Computed values

PuMgCsS<sub>3</sub> in Cmcm
functional: r2SCAN+rVV10
main component V<sub>zz</sub> of the EFG tensor at Cs: 5.08 ×10²¹ V/m²
(V<sub>xx</sub> − V<sub>yy</sub>)/V<sub>zz</sub> at the Cs site: 0.04
magnitude of the Cs quadrupole coupling constant: 0.421 MHz
highest NQR transition frequency for Cs: 0.090 MHz
main component V<sub>zz</sub> of the EFG tensor at Mg: -1.54 ×10²¹ V/m²
(V<sub>xx</sub> − V<sub>yy</sub>)/V<sub>zz</sub> at the Mg site: 0.48

Sr2V(PO4)3 in C2/c
functional: r²SCAN
main component V<sub>zz</sub> of the EFG tensor at Sr: 6.74 ×10²¹ V/m²
(V<sub>xx</sub> − V<sub>yy</sub>)/V<sub>zz</sub> at the Sr site: 0.69
magnitude of the Sr quadrupole coupling constant: 49.7 MHz
highest NQR transition frequency for Sr: 7.95 MHz
main component V<sub>zz</sub> of the EFG tensor at V: 4.08 ×10²¹ V/m²
(V<sub>xx</sub> − V<sub>yy</sub>)/V<sub>zz</sub> at the V site: 0.79

C<sub>24</sub>H<sub>28</sub>N<sub>2</sub>O<sub>6</sub> in P-1
functional: r2SCAN+rVV10
main component V<sub>zz</sub> of the EFG tensor at N: -6.04 ×10²¹ V/m²
(V<sub>xx</sub> − V<sub>yy</sub>)/V<sub>zz</sub> at the N site: 0.35
magnitude of the N quadrupole coupling constant: 2.99 MHz
highest NQR transition frequency for N: 2.50 MHz

Ni2AuIn in P4/mmm
functional: r²SCAN
main component V<sub>zz</sub> of the EFG tensor at Ni: -2.59 ×10²¹ V/m²
(V<sub>xx</sub> − V<sub>yy</sub>)/V<sub>zz</sub> at the Ni site: 0.63
magnitude of the Ni quadrupole coupling constant: 10.1 MHz
highest NQR transition frequency for Ni: 5.39 MHz
main component V<sub>zz</sub> of the EFG tensor at In: -1.17 ×10²¹ V/m²
(V<sub>xx</sub> − V<sub>yy</sub>)/V<sub>zz</sub> at the In site: 0.00

Pd<sub>6</sub>Ba<sub>2</sub>BSb in R-3m
functional: r²SCAN
main component V<sub>zz</sub> of the EFG tensor at Sb: -0.20 ×10²¹ V/m²
(V<sub>xx</sub> − V<sub>yy</sub>)/V<sub>zz</sub> at the Sb site: 0.00
magnitude of the Sb quadrupole coupling constant: 2.64 MHz
highest NQR transition frequency for Sb: 0.791 MHz

Pd<sub>12</sub>Y<sub>4</sub>P in Im-3m
functional: r²SCAN
main component V<sub>zz</sub> of the EFG tensor at Y: 0.15 ×10²¹ V/m²
(V<sub>xx</sub> − V<sub>yy</sub>)/V<sub>zz</sub> at the Y site: 0.00
main component V<sub>zz</sub> of the EFG tensor at P: 0.00 ×10²¹ V/m²

Al<sub>12</sub>Ga<sub>17</sub> in I-43m
functional: r²SCAN
main component V<sub>zz</sub> of the EFG tensor at Al: -0.76 ×10²¹ V/m²
(V<sub>xx</sub> − V<sub>yy</sub>)/V<sub>zz</sub> at the Al site: 0.44
magnitude of the Al quadrupole coupling constant: 2.69 MHz
highest NQR transition frequency for Al: 0.780 MHz

AgLi<sub>2</sub>PO<sub>4</sub> in I-42m
functional: r²SCAN
main component V<sub>zz</sub> of the EFG tensor at Li: 0.126 ×10²¹ V/m²
(V<sub>xx</sub> − V<sub>yy</sub>)/V<sub>zz</sub> at the Li site: 0.00
magnitude of the Li quadrupole coupling constant: 0.122 MHz
highest NQR transition frequency for Li: 0.061 MHz
main component V<sub>zz</sub> of the EFG tensor at Ag: 8.72 ×10²¹ V/m²
(V<sub>xx</sub> − V<sub>yy</sub>)/V<sub>zz</sub> at the Ag site: 0.00

Al<sub>3</sub>Zn<sub>3</sub>CuPd<sub>2</sub> in P-62m
functional: r²SCAN
main component V<sub>zz</sub> of the EFG tensor at Pd: -1.70 ×10²¹ V/m²
(V<sub>xx</sub> − V<sub>yy</sub>)/V<sub>zz</sub> at the Pd site: 0.00
magnitude of the Pd quadrupole coupling constant: 27.1 MHz
highest NQR transition frequency for Pd: 8.14 MHz
main component V<sub>zz</sub> of the EFG tensor at Cu: 2.30 ×10²¹ V/m²
(V<sub>xx</sub> − V<sub>yy</sub>)/V<sub>zz</sub> at the Cu site: 0.00

LaTl5Po4 in C2/m
functional: r2SCAN+rVV10
main component V<sub>zz</sub> of the EFG tensor at La: 2.79 ×10²¹ V/m²
(V<sub>xx</sub> − V<sub>yy</sub>)/V<sub>zz</sub> at the La site: 0.56
magnitude of the La quadrupole coupling constant: 13.9 MHz
highest NQR transition frequency for La: 2.88 MHz

InPtTe<sub>4</sub> in C2/m
functional: r2SCAN+rVV10
main component V<sub>zz</sub> of the EFG tensor at In: 5.82 ×10²¹ V/m²
(V<sub>xx</sub> − V<sub>yy</sub>)/V<sub>zz</sub> at the In site: 0.37
magnitude of the In quadrupole coupling constant: 109 MHz
highest NQR transition frequency for In: 17.9 MHz

FeLiN in Pnma
functional: r²SCAN
main component V<sub>zz</sub> of the EFG tensor at N: 1.08 ×10²¹ V/m²
(V<sub>xx</sub> − V<sub>yy</sub>)/V<sub>zz</sub> at the N site: 0.69
magnitude of the N quadrupole coupling constant: 0.532 MHz
highest NQR transition frequency for N: 0.491 MHz

CaMgInSn in Pmmm
functional: r²SCAN
main component V<sub>zz</sub> of the EFG tensor at Sn: 15.8 ×10²¹ V/m²
(V<sub>xx</sub> − V<sub>yy</sub>)/V<sub>zz</sub> at the Sn site: 0.84

YTa6Cl18 in R-3
functional: r2SCAN+rVV10
main component V<sub>zz</sub> of the EFG tensor at Y: -0.82 ×10²¹ V/m²
(V<sub>xx</sub> − V<sub>yy</sub>)/V<sub>zz</sub> at the Y site: 0.00
main component V<sub>zz</sub> of the EFG tensor at Ta: -16.0 ×10²¹ V/m²
(V<sub>xx</sub> − V<sub>yy</sub>)/V<sub>zz</sub> at the Ta site: 0.01
magnitude of the Ta quadrupole coupling constant: 1223 MHz
highest NQR transition frequency for Ta: 262 MHz

Sc<sub>2</sub>Ac<sub>2</sub>Ge<sub>2</sub>C in I4/mmm
functional: r²SCAN
main component V<sub>zz</sub> of the EFG tensor at Ac: -11.0 ×10²¹ V/m²
(V<sub>xx</sub> − V<sub>yy</sub>)/V<sub>zz</sub> at the Ac site: 0.00
main component V<sub>zz</sub> of the EFG tensor at Sc: -10.2 ×10²¹ V/m²
(V<sub>xx</sub> − V<sub>yy</sub>)/V<sub>zz</sub> at the Sc site: 0.03
magnitude of the Sc quadrupole coupling constant: 54.3 MHz
highest NQR transition frequency for Sc: 11.6 MHz

Bi<sub>2</sub>SiO<sub>5</sub> in Pnma
functional: r²SCAN
main component V<sub>zz</sub> of the EFG tensor at Si: 6.67 ×10²¹ V/m²
(V<sub>xx</sub> − V<sub>yy</sub>)/V<sub>zz</sub> at the Si site: 0.16